Computed values

We ran HSE06-D3(BJ)//r²SCAN+rVV10 on the reaction Si3H8(g) + H* → Si2H5* + SiH4(g) (exchange with a surface group; the molecule's Si atom gives one of its own H atoms to the leaving group, and takes the surface's) at a surface Si atom that is rebonded to a step on H-covered Si(001)-2×1 with rebonded SB steps (4.73 nm² cell) (remark: not checked against measurements) and found that its adsorption energy of the reactant before it reacts (negative values mean binding) is -0.63 eV, its E_rxn (separated products vs. separated reactants) is -0.54 eV, its ΔE_rxn from the separated reactants to the adsorbed products, prior to desorption is -0.89 eV and its energy required to desorb the gaseous product is 0.34 eV. When the etch step *AlBr + HBr(g) → *AlBr-Br + H (on 1 N) (HBr splitting its H-Br bond; once the site has reacted with 1 HBr) on clean (10-10) facet of AlN (simulation box with 0.93 nm² in-plane area) is calculated with RPBE//r²SCAN+rVV10 (remark: not checked against measurements), the ΔE_ads prior to reaction (< 0 when bound) is -0.37 eV. We ran HSE06-D3(BJ)//r²SCAN+rVV10 on the etch step CH2F2(g) → CH2F (on 1 Mg and 1 O) + F (on 1 Mg) (CH2F2 breaking its C-F bond) on clean (100) facet of MgO (simulation box with 1.41 nm² in-plane area) (remark: not checked against measurements) and found that its ΔE_ads prior to reaction (< 0 when bound) is -0.37 eV and its reaction energy ΔE_r (product relative to isolated reactants) is -0.59 eV. We ran rev-vdW-DF2//r²SCAN+rVV10 on the etch step CF4(g) → CF3 (on 1 Ga and 1 N) + F (on 1 Ga) (CF4 breaking its C-F bond) on clean (10-10) facet of GaN (simulation box with 0.99 nm² in-plane area) (remark: not checked against measurements) and found that its ΔE_ads prior to reaction (< 0 when bound) is -0.20 eV and its reaction energy ΔE_r (product relative to isolated reactants) is -2.58 eV.